| compound | symmetry | case | theory | remark | electron work function [eV] |
|---|---|---|---|---|---|
| MAX-phase Ti₂AlN | - | (101̄0) face, 10.3 Å film | DFT-r2SCAN | - | 3.89 |
| Sr₂LaTe₃ | #164 | (112̄0) face, 9.2 Å film | DFT-PBEsol | - | 2.90 |
| SrAg2Zn | R3m | (11-20) surface, 9.1 Å film | rev-vdW-DF2 | - | 3.67 |
| GeSbTe3 | P21/m | sheet, 1 layer | DFT-r2SCAN | - | 4.92 |
| CaMgPt2Al | I-4m2 | (100) surface, 6.1 Å film | r2SCAN+D3(BJ) | doubtful | 3.82 |
| HfNbS2Te2 | P2/m | sheet, 2 layers | r2SCAN-L | - | 4.75 |
| CaCuIn | P-62m | (10-10) surface, 6.4 Å film | DFT-HSE06 | - | 2.74 |
| Ti₂PdSi₂ | #127 | (100) face, 6.2 Å film | optB86b-vdW | - | 3.94 |